Crystal & Symmetry & Theory & Bulk modulus [GPa] \\
\hline
AlCoO$_{3}$ & P2$_{1}$/c & DFT-r2SCAN & 266 \\